Task: estimate the DFT-r2SCAN result for Ru2HfAl [Fm-3m].
Answer: N(E_F) including spin-orbit coupling 0.89 per eV per atom and spin-orbit-corrected cohesive energy E_coh 6.25 eV atom⁻¹

Task: estimate the DFT-HSE06 result for CdMg2S2Se [Cmc21].
Answer: calculated lowest direct bandgap 3.44 eV and calculated band-gap energy (incl. SOC) 3.38 eV

Q: What does DFT-r2SCAN give for the gadolinium silver silicide Gd2AgSi3 [Imm2]?
A: The plasma energy ħω_p is 3.30 eV, the r.m.s. Fermi speed is 4.69 ×10⁵ m/s, the electrical resistivity times electron MFP is 22.8 ×10⁻¹⁶ Ω m², the ω_p,min is 2.37 eV, the max. plasma freq. is 4.10 eV and the ρλ product along the best axis is 14.2 ×10⁻¹⁶ Ω m².

Task: estimate the DFT-r2SCAN result for the Y-Sc-Rh compound YSc4Rh2 [P21/m].
Answer: V_zz at the Y nucleus -4.58 ×10²¹ V/m² and Y quadrupolar asymmetry parameter η_Q 0.47

Q: What does r²SCAN+rVV10 give for inverse perovskite La3NSn?
A: The reflectance (λ = 450 nm) is 43 %, the reflectance (λ = 550 nm) is 44 %, the reflectance (λ = 633 nm) is 43 % and the reflectance (λ = 650 nm) is 43 %.

Q: What does r²SCAN+U+rVV10 give for NiMnCl4 [P2/m]?
A: The per-atom electron population of the occupied Ni(3d) states is 8.3, the barycentre of the filled part of the Ni 3d band referenced to the valence band edge E_v is -3.68 eV, the per-atom electron population of the occupied Mn(3d) states is 5.2, the barycentre of the filled part of the Mn 3d band referenced to the valence band edge E_v is -2.78 eV, the per-atom electron population of the occupied Cl(3p) states is 5.6 and the barycentre of the filled part of the Cl 3p band referenced to the valence band edge E_v is -2.73 eV.

Q: What does r²SCAN+rVV10 give for BeRb2Se4Si [Fddd]?
A: The mean atomic volume is 28.9 Å³ per atom.

Task: estimate the DFT-r2SCAN result for AsBaPd2Sb [I4/mmm].
Answer: single-crystal elastic constant C11 128 GPa, single-crystal elastic constant C12 52.2 GPa, single-crystal elastic constant C13 54.0 GPa, single-crystal elastic constant C33 130 GPa, single-crystal elastic constant C44 42.4 GPa and single-crystal elastic constant C66 29.0 GPa

Task: estimate the DFT-r2SCAN result for the Sc-Zr-Ti compound ScZr3Ti2 [P-62m].
Answer: electronic DOS at the Fermi energy 0.70 per eV per atom

Task: estimate the DFT-r2SCAN result for La6CoRh [R-3].
Answer: La 5d PDOS at E_F (states/eV/La atom) 0.92, La 4f PDOS at E_F (states/eV/La atom) 0.094, Co 3d PDOS at E_F (states/eV/Co atom) 0.32 and Rh 4d PDOS at E_F (states/eV/Rh atom) 0.18

Task: estimate the DFT-r2SCAN result for Nb2Rh3Pt3 [Pmmm].
Answer: V_zz at the Nb nucleus 0.34 ×10²¹ V/m², Nb quadrupolar asymmetry parameter η_Q 0.68, modulus of the niobium nuclear quadrupole coupling e²Qq/h 2.65 MHz and max. NQR freq. (Nb) 0.425 MHz

Task: estimate the DFT-r2SCAN result for As2C2HfNb3 [P3m1].
Answer: volume-normalized absorption cross section of a small nanosphere in water (400–700 nm) 14 μm²/μm³ and volume-normalized absorption cross section of a small nanosphere in water (700–1350 nm) 4.5 μm²/μm³

Q: What does DFT-r2SCAN give for the Au-Al-Bi compound Au2AlBi [R-3m]?
A: The modulus of the bismuth nuclear quadrupole coupling e²Qq/h is 285 MHz and the max. NQR freq. (Bi) is 47.5 MHz.

Task: estimate the r²SCAN+rVV10 result for the cadmium telluride CdTe [I4/m].
Answer: ab-plane effective electron mass 0.16 m_e and m_e* along c 0.17 m_e
Experiment gives CdTe (F-43m) an electron mass of 0.11 m_e (298 K) and an electron mass of 0.11 m_e (density-of-states).

Q: What does DFT-r2SCAN give for the Ti-Mn-Ir compound TiMn2Ir3 [Cmmm]?
A: The magnetization is 1.22 T and the spin polarization at E_F is 84 %.

Q: What does DFT-r2SCAN give for the Ta-Rh-Al compound Ta2Rh5Al [Pbam]?
A: The reflectance (λ = 450 nm) is 55 %, the reflectance (λ = 550 nm) is 54 %, the reflectance (λ = 633 nm) is 54 % and the reflectance (λ = 650 nm) is 53 %.